With HSE06+D3, we obtain for C12H10Cl2HgN2O4 [P-1] an effective mass of electrons of 4.66 m_e. Calculations on C8H10 [P2_1/c] with r2SCAN+D3(BJ) yield an effective mass of electrons of 2.09 m_e. With GLLB-SC, we obtain for tetragonal strontium molybdate (at 12 GPa) an effective mass of electrons of 3.51 m_e. Calculations on MgHg2Zn3Te6 [Pmm2] (at 1 GPa) with GLLB-SC yield an effective mass of electrons of 0.08 m_e. Calculations on C6H8Al2O4 [P-1] (+2% uniaxial strain along [001]) with rMS-RPBEl yield an effective mass of electrons of 0.84 m_e. With TASK, we obtain for Cd2Mg6S5Te3 [P3m1] (-1% biaxial strain in the (0001) plane) an effective mass of electrons of 0.40 m_e. With DFT-PBEsol, we obtain for wurtsalt ZnZrN2 [P3m1] (remark: doubtful) an effective mass of electrons of 1.53 m_e. With AM05, we obtain for hexagonal lithium peroxide (+0.75% uniaxial strain along [1-100]) an effective mass of electrons of 0.89 m_e.